## Sb6STe8 in Cm, sheet, 1 layer
r2SCAN+rVV10 results
remark: doubtful
electron affinity (EA): 4.37 eV

## Mn4CrO8 in C2/m, Ni substituting for Mn (site 2 of 3), 1 in 8
r2SCAN+rVV10 results
remark: not the ground state
average DOS within approximately ±0.4 eV of the Fermi level: 0.138 states/eV per atom
spin polarization around the Fermi energy: 20.51 %
net spin magnetic moment per cell: 33 μ_B
maximum local spin moment: 4.121 μ_B

## BiCuYb(10-10) surface in P63mc, no. 186, d_slab = 11.9 Å
MACE-MPA-0 (machine-learned potential) results
surface energy per unit area: 0.84 J/m2

## GaIn4P4As(010) surface in Imm2, no. 44, d_slab = 4.1 Å
DFT (PBEsol) results
electron affinity (EA): 3.97 eV

## Zr2Ir3PtSi4 in P-4m2, neutral Zr interstitial, 30-atom cell
HSE06 hybrid DFT results
average DOS within approximately ±0.4 eV of the Fermi level: 0.262 states/eV per atom

## Zn2TiMg in P4/mmm, no. 123
HSE06 hybrid DFT results
average DOS within approximately ±0.4 eV of the Fermi level: 0.411 states/eV per atom

## In2AlPdRh2Zr3 in Amm2, no. 38
r2SCAN meta-GGA results
average volume per atom: 18.5 Å^3/atom

## V5Mo2, (100) film, about 9 Å thick ({332} on the underlying cubic axes), with Ta for the outermost V
DFT (PBEsol) results
mean nearest-neighbor separation: 2.535 Å
z_max − z_min of the atomic positions: 8.127 Å
d_NN between a substituted site and the rest of the film: 2.541 Å

## ordered InP0.5As0.5(11-20) surface in P-6m2, no. 187, d_slab = 7.7 Å
MS-B86bl results
remark: doubtful: it includes the strain energy of another functional's geometry
surface energy per unit area: 0.28 J/m2

## YScInN3 in P4/nmm
PET-OMAD-S+D3(BJ) (machine-learned potential) results
single-crystal elastic constant C44: 111.7 GPa
ν_H: 0.232
polycrystalline longitudinal sound velocity: 7.329 km s⁻¹
v_t (polycrystal): 4.330 km s⁻¹
Debye temperature (elastic): 616.3 K

## Pt4Fe3Ti2 in C2/m, no. 12
r2SCAN meta-GGA results
total magnetic moment per atom: 0.95 Bohr magnetons per atom

## Cs2TeCl4Br2(100) surface in I4/mmm, no. 139, d_slab = 11.3 Å
DFT-LDA results
electron affinity (EA): 4.05 eV